PBEsol gives monoclinic BaPb3S2O10 (Cm) (remark: doubtful: it includes the strain energy of another functional's geometry) an excess enthalpy over a mechanical mixture of C2/m Pb2SO5 and C2/m Ba2SO5 of -28.00 meV atom⁻¹.